First-principles data

Q: What does HSE06 ΔSCF on r²SCAN+rVV10 geometries give for a surface Hf atom (bonded to 5 O, and to N of the adsorbate; 0.8 Å below the adsorbate-free surface's top heavy atom) beside intact adsorbed aniline on clean m-HfO2(001) (coverage 0.95 per nm²) (remark: its lab check passed, but had no case like this; the surface is metastable, as it has a lower form; less sure for a transition metal in a compound)?
A: The binding energy offset of the hafnium 4f7/2 photoemission peak from the substrate's own peak is -0.03 eV.

Task: estimate the HSE06 ΔSCF on r²SCAN+rVV10 geometries result for a Hf atom (in C8H21HfN2O; bonded to O and 2 N, and to 2 O of the surface) of the adsorbed product of the step O-Hf(NEt2)3* + H2O → O-Hf(NEt2)2(OH)* + HNEt2 (earlier: Hf(NEt2)4 binds at O-H and loses NEt2 as HNEt2) on α-cristobalite SiO2(101) with 4.9 Q³ silanols/nm² (coverage 0.61 per nm²) (remark: not checked against measurements; the product may have lower forms; less sure for a transition metal in a compound).
Answer: core-level Hf 4f7/2 binding-energy shift (relative to Hf bonded to 4 N in gaseous Hf(NEt2)4) 1.06 eV